First-principles data

Crystal; Symmetry; Case; measured; Functional; Remark; Work function [eV]
(100)-oriented CoSi surface; Pnma, orthorhombic; d_slab = 10.6 Å; CoSi (P213): work function = 4.87 eV (polycrystal); HSE06; -; 5.07
GaAlSe2; -; Bi_Se center (next to 3 Ga) in a sheet, 25% Bi-doped; -; HSE06; doubtful; 5.26
(001)-oriented Ni8Te surface; I4/mmm, tetragonal; d_slab = 3.6 Å; -; PBEsol; -; 4.82
Mn5Fe; -; (010)-oriented film, thickness ≈ 11 Å; -; PBEsol; doubtful; 4.85
(110)-oriented HfCrRuAl surface; F-43m, cubic; d_slab = 6.6 Å; -; AM05; -; 4.04
(110)-oriented Ti2TaZn surface; P4/mmm, tetragonal; d_slab = 6.8 Å; -; PBEsol; doubtful: the cells may differ in a second way, such as a distortion that only some of them made, so their differences needn't come from the stated change; 4.45
(010)-oriented Mo2Si3C5 surface; Imm2, orthorhombic; d_slab = 7.6 Å; -; HSE06; -; 5.11
(001)-oriented Zr2In surface; C2/m, monoclinic; d_slab = 6.9 Å; -; r2SCAN+rVV10; -; 3.69
C54 TiGe2; Fddd; (010) surface, 10.7 Å film; -; PBEsol; -; 4.62
CaFeO2Cl; C2/m; (100) surface, 4.7 Å film; -; HSE03; "not the ground state; doubtful: this k-mesh is coarse for a metal"; 5.16
(100)-oriented LaRhPdSbAs surface; P4/nmm, tetragonal; d_slab = 8.9 Å; -; r2SCAN; -; 4.13
MoAl; P4/nmm; (100) surface, 6.4 Å film; -; SOGGA; -; 4.08
(100)-oriented Ti4N3 surface; I4/mmm, tetragonal; d_slab = 10.4 Å; -; r2SCAN+D3(BJ); -; 2.98
(110)-oriented Pt5Ag4 surface; I4/mmm, tetragonal; d_slab = 12.0 Å; -; SG4; -; 4.86
(110)-oriented WCr3 surface; Fm-3m, cubic; d_slab = 10.3 Å; -; r2SCAN; -; 4.83
La3PdZn; C2/m; (100) surface, 8.2 Å film; -; PBEsol; -; 2.73